First-principles data

compound & space group & system & theory & result \\
\hline
BaAl2O(BO3)2 & R32 & gap: HSE06, wavelength: 420, thickness: 500 & r²SCAN with independent particles and HSE06's gap, at 420 nm & real part of the refractive index at 420 nm (provided the direct gap exceeds the photon energy) 1.562; birefringence at 420 nm (if below the direct band gap) 0.043 \\
SnVO4 & I41md & - & r²SCAN+U & computed band gap Eg 1.2 eV \\